DFT results

compound  space group  system  functional  remark  electron effective mass m* [mₑ]
Au2CdSiSe4  Pmn21  -  DFT-r2SCAN  -  0.50
Ca1 O3 Zn2  I$\bar{4}$m2  -  DFT-r2SCAN  -  0.29
O9 Si4 Sn1  C2  at 1.5 GPa  DFT-PBEsol  doubtful  1.52
ZrSiO$_{4}$ (zirconium orthosilicate)  Cmmm  -  WC  -  0.57